Computed values

Crystal	Symmetry	Functional	Shear modulus [GPa]	Elastic modulus (E) [GPa]	Poisson ratio	Theoretical density [g cm⁻³]	Bulk modulus −V(∂P/∂V) [GPa]	Universal anisotropy index A^U
triclinic Ba₄ZrN₄	#2	r²SCAN	20.2	54.0	0.34	5.69	54.4	1.2
monoclinic Ge₂P₂S₆	#14	r²SCAN	13.4	32.9	0.23	2.87	17.4	3.6